compound & system & functional & remark & result \\
\hline
gaseous P(O)H & name: hydridooxophosphorus & ωB97M-V//ωB97X-D3(BJ) & - & O 2p character of the vertically ionized orbital 46 %; P 3p character of the vertically ionized orbital 22 %; H 1s character of the vertically ionized orbital 18 %; P 3s character of the vertically ionized orbital 11 %; RMS radius of the orbital vacated by vertical ionization 1.5 Å \\
interstitial nitrogen impurity just beneath the (111) face of rhodium & 1.8 N nm⁻², minimum-energy site for 2.15 Å ≤ depth ≤ 4.3 Å & RPBE on rescaled rev-vdW-DF2 geometries & the same calculation in rev-vdW-DF2 missed its lab check on pure metals & E_abs(N) vs. NH3(g) − 3/2 H2(g) (exothermic if < 0) 2.91 eV; energy referenced to nitrogen adsorbed on the surface 2.23 eV \\